First-principles data

Formula & Space group & System & Functional & Remark & Result \\
\hline
diamond cubic Si & Fd-3m & Fe on Si's site, charge -1, 1 unpaired electron & hybrid DFT (HSE06) & rough, as its electronic state depends on the k-points & Fe–Si interatomic distance (3 closest Si neighbours) 2.33 Å; Fe–Si bond-stretching force constant (3 nearest Si neighbours) 5.7 eV/Å²; Fe–Si distance (4th nearest Si atom) 2.33 Å; spring constant along the line from iron to the 4th closest silicon atom 6.7 eV/Å² \\
3C-carborundum & F-43m, #216 & iron-for-carbon substitution (Fe_C), charge +1, 1 unpaired electron, Fe relaxed off the site, like an interstitial beside a vacancy & hybrid DFT (HSE06) & from a small supercell, whose images affect the defect strongly & length of each of the 2 shortest Fe–Si contacts, counting neighbors of Fe and of its unrelaxed position 2.09 Å; longitudinal force constant between Fe and each of the 2 nearest Si atoms neighboring it or its starting site 15.3 eV/Å²; iron–silicon separation (3rd closest Si atom neighbouring Fe or its initial position) 2.12 Å; stretching constant k(Fe–Si) for the 3rd nearest Si among atoms neighboring Fe or its starting site 12.6 eV/Å²; length of each of the 2 shortest Fe–C contacts, counting neighbors of Fe and of its unrelaxed position 2.20 Å; longitudinal force constant between Fe and each of the 2 nearest C atoms neighboring it or its starting site 3.7 eV/Å² \\